First-principles data

| Crystal | Space group | Functional | E_coh [eV/atom] |
|---|---|---|---|
| KRbCa₂AsSb | P4mm | AFQMC | 2.800 |